[transition-state theory on rev-vdW-DF2//r2SCAN+rVV10] pristine Mo(110), MoO2Br2 adsorbed on a full inhibitor layer of acetic acid (bound by AcOH → C2H3O* + O* + ½ H2; 3.9 per nm²), less one molecule per cell,, 1.54 nm² cell, gas at 10 Pa (remark: not checked against measurements; with estimated vibrations): log10 of the equilibrium fractional coverage by the intact molecule, ignoring reactions (400 °C) = 0.0